Simulation summary

## Ag2ZnGeTe4 in I-4, (123) surface plane
r²SCAN+rVV10 results
remark: may be polar
surface energy: 0.49 J/m²

## Dy2Fe14Al3 in R-3m, (02-21) surface plane
r2SCAN results
surface energy: 1.91 J/m²

## LiSrP in P6_3/mmc, (10-12) surface plane
r²SCAN+rVV10 results
surface energy: 0.93 J/m²

## Sc5Si6 in Cmmm, (010) surface plane
r2SCAN results
surface energy: 1.23 J/m²

## RhNb8Mo3O32 in P1, (100) surface
r2SCAN results
remark: may be polar
surface energy: 0.89 J/m²

## Ag2HgGeTe4 in I-4, (213) surface plane
r²SCAN+rVV10 results
remark: may be polar
surface energy: 0.43 J/m²

## Ir3Si2 in Pnma, (001) surface plane
r2SCAN results
remark: perhaps lowered by a distortion
surface energy: 1.81 J/m²

## Hf3Ti2Sb3 in P6_3/mcm, (10-11) surface plane
r2SCAN results
surface energy: 1.30 J/m²